Nb3Ru in #63, biaxially strained by +1% in the (001) plane
functional: OFR2
density of states within about 0.2 eV of the Fermi level: 0.605 states/eV per atom

GaBN2 in #115
functional: GW (G0W0@HSE06)
calculated smallest direct gap: 5.372 eV